Calculated properties

With r²SCAN, we obtain for an In atom (neighbours O at 2.03, 2.13, 2.22, 2.23, 2.28 and 2.31 Å; nearest metal Zn at 3.14 Å; 4.95 Å from the defect) at an O vacancy holding one H (charge 0; as H on metal; the missing O was bonded to 3 In and 1 Zn; nearest metals Zn at 1.9 Å, In at 2.2 Å, In at 2.8 Å, In at 3.4 Å and Zn at 3.8 Å) in amorphous oxide with a metal composition of In:Ga:Zn = 1:1:2 (remark: a learned potential made the glass; this form is never the stable one in HSE06) a net s spin on the atom (in its PAW sphere) of 0.001 electrons, a net p spin on the atom (in its PAW sphere) of 0.001 electrons and a net d spin on the atom (in its PAW sphere) of 0.000 electrons.
With LAK on r2SCAN geometries, we obtain for an H atom (neighbours Zn at 1.64 Å (which has 3 O), Zn at 1.73 Å (3 O); nearest O at 2.65 and 2.77 Å) at an O vacancy holding one H (charge 0; as H on metal; the missing O was bonded to 1 In and 3 Zn; nearest metals Zn at 2.0 Å, Zn at 2.2 Å, Zn at 2.3 Å, In at 2.4 Å and Zn at 2.7 Å) in amorphous In-Zn mixed oxide with a molar In-to-Zn ratio of 1:2 (remark: a learned potential made the glass; it may ionize in a larger cell; this form is never the stable one in HSE06) a net s spin on the atom (in its PAW sphere) of 0.007 electrons.
With LAK on r2SCAN geometries, we obtain for a Ga atom (neighbours O at 1.81, 1.81, 1.85 and 1.86 Å; nearest metal Zn at 2.86 Å; 4.75 Å from the defect) at an O vacancy (charge +1; the missing O was bonded to 1 Ga and 2 Zn; nearest metals Ga at 1.8 Å, Zn at 2.1 Å, Zn at 2.2 Å, Ga at 2.9 Å and Ga at 3.3 Å) in amorphous Ga-Zn mixed oxide with a molar Ga-to-Zn ratio of 1:1 (remark: a learned potential made the glass; this form is never the stable one in HSE06) a net s spin on the atom (in its PAW sphere) of 0.005 electrons, a net p spin on the atom (in its PAW sphere) of 0.008 electrons and a net d spin on the atom (in its PAW sphere) of 0.002 electrons.
With r²SCAN, we obtain for an In atom (neighbours O at 2.11, 2.11, 2.13, 2.21, 2.24 and 2.39 Å; nearest metal Ga at 2.87 Å; 4.83 Å from the defect) at an O vacancy (charge +1; the missing O was bonded to 2 In and 2 Ga; nearest metals In at 2.0 Å, In at 2.4 Å, Ga at 2.4 Å, Ga at 2.7 Å and Zn at 3.1 Å) in amorphous In-Ga-Zn oxide (In:Ga:Zn = 2:3:1) (remark: a learned potential made the glass; it may ionize in a larger cell; this form is never the stable one in HSE06) a net s spin on the atom (in its PAW sphere) of 0.004 electrons, a net p spin on the atom (in its PAW sphere) of 0.000 electrons and a net d spin on the atom (in its PAW sphere) of 0.000 electrons.
With LAK on r2SCAN geometries, we obtain for an In atom (neighbours O at 2.02, 2.08, 2.08, 2.11 and 2.31 Å; nearest metal Ga at 3.05 Å; 4.03 Å from the defect) at an O vacancy (charge +1; the missing O was bonded to 2 In, 1 Ga and 1 Zn; nearest metals Ga at 1.6 Å, In at 2.2 Å, In at 2.3 Å, Zn at 2.6 Å and Ga at 3.2 Å) in amorphous In-Ga-Zn oxide (In:Ga:Zn = 3:1:1) (remark: a learned potential made the glass; the structure isn't a minimum in HSE06; it may ionize in a larger cell; this form is never the stable one in HSE06) a net s spin on the atom (in its PAW sphere) of 0.002 electrons, a net p spin on the atom (in its PAW sphere) of -0.001 electrons and a net d spin on the atom (in its PAW sphere) of 0.000 electrons.
Calculations on a Ga atom (neighbours O at 1.84, 1.91 and 1.96 Å; nearest metal Zn at 2.84 Å; 1.71 Å from the defect) with the most spin in its sphere at an O vacancy (charge +1; the missing O was bonded to 1 In and 2 Ga; nearest metals Ga at 1.7 Å, In at 2.7 Å, Ga at 2.9 Å, Ga at 3.0 Å and Zn at 3.1 Å) in amorphous oxide with a metal composition of In:Ga:Zn = 1:2:1 with LAK on r2SCAN geometries (remark: a learned potential made the glass; this form is never the stable one in HSE06) yield a net s spin on the atom (in its PAW sphere) of 0.186 electrons, a net p spin on the atom (in its PAW sphere) of 0.129 electrons and a net d spin on the atom (in its PAW sphere) of -0.004 electrons.
With HSE06 on r2SCAN geometries, we obtain for an In atom (neighbours O at 2.12, 2.13, 2.15, 2.16 and 2.28 Å; nearest metal In at 3.08 Å; 2.23 Å from the defect) at an O vacancy (charge +1; the missing O was bonded to 2 In and 1 Ga; nearest metals In at 1.9 Å, Ga at 2.2 Å, In at 2.2 Å, Zn at 3.8 Å and In at 3.9 Å) in amorphous oxide with a metal composition of In:Ga:Zn = 2:1:1 (remark: a learned potential made the glass; this form is never the stable one in HSE06) a net s spin on the atom (in its PAW sphere) of 0.004 electrons, a net p spin on the atom (in its PAW sphere) of 0.009 electrons and a net d spin on the atom (in its PAW sphere) of 0.007 electrons.
With HSE06 on r2SCAN geometries, we obtain for an H atom (neighbours Ga at 1.67 Å (which has 4 O), Ga at 1.94 Å (4 O); nearest O at 2.43 and 2.52 Å) at an O vacancy holding two H (charge +1; as one H on metal and a hydroxyl; the missing O was bonded to 3 Ga; nearest metals Ga at 1.8 Å, Ga at 1.9 Å, Ga at 2.3 Å, Zn at 2.8 Å and Ga at 3.0 Å) in amorphous Ga-Zn oxide (Ga:Zn = 5:1) (remark: a learned potential made the glass; this form is never the stable one in HSE06) a net s spin on the atom (in its PAW sphere) of 0.005 electrons.
With r²SCAN, we obtain for a Zn atom (neighbours O at 1.82, 1.93 and 2.05 Å; nearest metal Zn at 2.51 Å; 2.3 Å from the defect) at an O vacancy (charge +1; the missing O was bonded to 1 Ga and 3 Zn; nearest metals Zn at 2.0 Å, Zn at 2.1 Å, Zn at 2.3 Å, Zn at 3.0 Å and Ga at 3.0 Å) in amorphous Ga-Zn oxide (Ga:Zn = 1:2) (remark: a learned potential made the glass; this form is never the stable one in HSE06) a net s spin on the atom (in its PAW sphere) of 0.020 electrons, a net p spin on the atom (in its PAW sphere) of 0.037 electrons and a net d spin on the atom (in its PAW sphere) of 0.017 electrons.
With LAK on r2SCAN geometries, we obtain for an H atom (neighbours Zn at 1.74 Å (which has 3 O), Zn at 1.76 Å (4 O); nearest O at 2.39 and 2.49 Å) with the most spin in its sphere at interstitial H (charge 0; as H on metal; nearest metals Zn at 1.7 Å, Zn at 1.8 Å, In at 3.0 Å, Zn at 3.1 Å and Ga at 3.5 Å) in low-density amorphous InGaZnO4 (5.24 g/cm³) (remark: a learned potential made the glass; the structure isn't a minimum in HSE06; this form is never the stable one in HSE06) a net s spin on the atom (in its PAW sphere) of 0.187 electrons.
Calculations on a Ga atom (neighbours O at 1.81, 1.88, 1.92 and 1.92 Å; H at 2.00 Å; nearest metal Ga at 2.86 Å; 1.89 Å from the defect) at an O vacancy holding one H (charge 0; as H on metal; the missing O was bonded to 3 Ga; nearest metals Ga at 1.9 Å, Ga at 1.9 Å, Ga at 2.5 Å, Ga at 3.3 Å and Ga at 3.3 Å) in amorphous oxide with a metal composition of In:Ga:Zn = 1:3:2 with LAK on r2SCAN geometries (remark: a learned potential made the glass; this form is never the stable one in HSE06) yield a net s spin on the atom (in its PAW sphere) of 0.004 electrons, a net p spin on the atom (in its PAW sphere) of 0.004 electrons and a net d spin on the atom (in its PAW sphere) of 0.002 electrons.
Calculations on a Ga atom (neighbours O at 1.85, 1.86, 1.86 and 2.00 Å; nearest metal In at 3.15 Å; 2.04 Å from the defect) at an O vacancy (charge +1; the missing O was bonded to 3 Ga; nearest metals Ga at 1.8 Å, Ga at 2.0 Å, Ga at 2.2 Å, Zn at 2.9 Å and Ga at 2.9 Å) in amorphous oxide with a metal composition of In:Ga:Zn = 1:4:1 with LAK on r2SCAN geometries (remark: a learned potential made the glass; it may ionize in a larger cell; this form is never the stable one in HSE06) yield a net s spin on the atom (in its PAW sphere) of 0.007 electrons, a net p spin on the atom (in its PAW sphere) of 0.002 electrons and a net d spin on the atom (in its PAW sphere) of 0.000 electrons.
With LAK on r2SCAN geometries, we obtain for an In atom (neighbours O at 2.12, 2.15, 2.16, 2.20, 2.25 and 2.49 Å; nearest metal Zn at 3.04 Å; 5.0 Å from the defect) at an O vacancy (charge +1; the missing O was bonded to 3 In; nearest metals In at 2.1 Å, In at 2.5 Å, In at 2.6 Å, In at 3.1 Å and In at 3.3 Å) in amorphous In-Zn mixed oxide with a molar In-to-Zn ratio of 5:1 (remark: a learned potential made the glass; it may ionize in a larger cell; this form is never the stable one in HSE06) a net s spin on the atom (in its PAW sphere) of 0.003 electrons, a net p spin on the atom (in its PAW sphere) of 0.000 electrons and a net d spin on the atom (in its PAW sphere) of 0.000 electrons.
Calculations on an O atom (neighbours Zn at 2.07 Å (which has 4 O), In at 2.10 Å (5 O), Zn at 2.11 Å (5 O), In at 2.12 Å (4 O); 2.76 Å from the defect) at an O vacancy (charge +1; the missing O was bonded to 3 In and 1 Zn; nearest metals In at 2.3 Å, Zn at 2.5 Å, In at 2.5 Å, In at 2.6 Å and In at 3.0 Å) in amorphous oxide with a metal composition of In:Ga:Zn = 1:3:6 with LAK on r2SCAN geometries (remark: a learned potential made the glass; it may ionize in a larger cell; this form is never the stable one in HSE06) yield a net s spin on the atom (in its PAW sphere) of 0.009 electrons and a net p spin on the atom (in its PAW sphere) of 0.067 electrons.
With r²SCAN, we obtain for an O atom (neighbours Ga at 1.86 Å (which has 3 O), Ga at 1.88 Å (5 O), Ga at 1.91 Å (4 O); 2.6 Å from the defect) at an O vacancy holding one H (charge 0; as H on metal; the missing O was bonded to 3 Ga; nearest metals Ga at 1.9 Å, Ga at 2.0 Å, Ga at 3.0 Å, Ga at 3.0 Å and Ga at 3.0 Å) in amorphous Ga2O3 (remark: a learned potential made the glass; this form is never the stable one in HSE06) a net s spin on the atom (in its PAW sphere) of 0.011 electrons and a net p spin on the atom (in its PAW sphere) of 0.055 electrons.
Calculations on an O atom (neighbours Ga at 1.82 Å (which has 3 O), In at 2.12 Å (5 O), In at 2.21 Å (6 O); 3.5 Å from the defect) at an O vacancy (charge +1; the missing O was bonded to 1 In and 2 Ga; nearest metals Ga at 2.1 Å, Ga at 2.5 Å, In at 2.6 Å, In at 3.3 Å and Ga at 3.3 Å) in amorphous In-Ga oxide (In:Ga = 2:1) with r²SCAN (remark: a learned potential made the glass; it may ionize in a larger cell; this form is never the stable one in HSE06) yield a net s spin on the atom (in its PAW sphere) of 0.003 electrons and a net p spin on the atom (in its PAW sphere) of 0.037 electrons.